DFT results

crystal  space group  system  theory  remark  result  experiment
CuPt-ordered In0.5Ga0.5P  R3m  -1.5% equibiaxial strain in (0001)  GLLB-SC  -  CBM effective mass 0.12 m_e  In0.5Ga0.5P (partially ordered, R3m): electron mass 0.08 m_e (film, from linear shift of interface free-electron to acceptor line in GaAs/In0.5Ga0.5P heterostructure, magneto-photoluminescence)
Pb2TiVS6  Pmm2  +0.8% biaxial strain in the (001) plane  LDA  -  average volume per atom 21 Å^3/atom  -
Ca2ZrTiO6  I4/m  -  r2SCAN  doubtful: it includes the strain energy of another functional's geometry  ΔH_f -3.5 eV/atom  -
Ge2CO6  C222  at 7.5 GPa  r2SCAN  -  CBM effective mass 0.49 m_e  -
Na3As-type Li3P  -  +1% equibiaxial strain in (11-20)  PBE  -  strain energy E_s 0.875 meV atom⁻¹; mean in-plane normal stress in the tension-positive convention 0.962 GPa  -
Ge3HfO8  P2/m  -  PBEsol  -  hole effective mass m_h* harmonically averaged over directions 1.536 m_e  -
CoFeB2  Amm2  -  PBE  -  average volume per atom 8 Å^3/atom  -
ordered Sn0.5Si0.5O2  C2  P = 4 GPa  HSE06@PBE  -  theoretical direct band gap 4.684 eV  -